DFT results

With r2SCAN+rVV10, we obtain for Cs2LaNpSe4 in P-3m1 a spin splitting between the valence band edges of 1.89 eV and an opposite-spin conduction band edge above the CBM of 0.15 eV.
Calculations on LiCm2RuO6 in P21/c, #14 with r²SCAN yield a spin splitting between the valence band edges of 0.07 eV and an opposite-spin conduction band edge above the CBM of 2.38 eV.
Calculations on Co3TeO8 in P63mc, #186 with r2SCAN+U yield a spin splitting between the valence band edges of 0.28 eV and an opposite-spin conduction band edge above the CBM of 1.56 eV.
With r²SCAN, we obtain for cesium gadolinium sulfate in R32, #155 a spin splitting between the valence band edges of 0.00 eV and an opposite-spin conduction band edge above the CBM of 1.65 eV.
With r2SCAN+U, we obtain for LiSr3MoO6 in C2/c, #15 a spin splitting between the valence band edges of 1.60 eV and an opposite-spin conduction band edge above the CBM of 0.50 eV.
With r2SCAN+U, we obtain for CuFeCm2O6 in P21/c, #14 a spin splitting between the valence band edges of 0.19 eV and an opposite-spin conduction band edge above the CBM of 1.57 eV.
With r2SCAN+rVV10, we obtain for C8H10CoN4O6S2 in P-1, #2 a spin splitting between the valence band edges of 0.32 eV and an opposite-spin conduction band edge above the CBM of 0.97 eV.
Calculations on Mn2Fe3W(PO4)6 in R3, #146 with r2SCAN+U yield a spin splitting between the valence band edges of 0.86 eV and an opposite-spin conduction band edge above the CBM of 0.21 eV.
With r2SCAN+rVV10, we obtain for Na2Cu(C5O5)2·6H2O in P-1, #2 a spin splitting between the valence band edges of 0.01 eV and an opposite-spin conduction band edge above the CBM of 0.62 eV.
Calculations on NaMn2AsO6 in R3 with r2SCAN+U yield a spin splitting between the valence band edges of 1.70 eV and an opposite-spin conduction band edge above the CBM of 0.67 eV.
With r2SCAN+U+rVV10, we obtain for Ag2Cu(SeO3)2 in C2/m a spin splitting between the valence band edges of 0.17 eV and an opposite-spin conduction band edge above the CBM of 1.47 eV.
Calculations on CuMg30TiO32 in P4/mmm, #123 with r2SCAN+U yield a spin splitting between the valence band edges of 0.01 eV and an opposite-spin conduction band edge above the CBM of 0.60 eV.
With r2SCAN+U, we obtain for NiNpMoO6 in P-31c, #163 a spin splitting between the valence band edges of 0.91 eV and an opposite-spin conduction band edge above the CBM of 0.62 eV.
With r2SCAN+U, we obtain for NiCoV4O12 in P1, #1 a spin splitting between the valence band edges of 0.38 eV and an opposite-spin conduction band edge above the CBM of 0.03 eV.
Calculations on Sr6Ir5O15 in R32, #155 with r²SCAN yield a spin splitting between the valence band edges of 0.02 eV and an opposite-spin conduction band edge above the CBM of 0.25 eV.
Calculations on RbPb2UBr8 in P2/m, #10 with r2SCAN+U yield a spin splitting between the valence band edges of 1.90 eV and an opposite-spin conduction band edge above the CBM of 0.03 eV.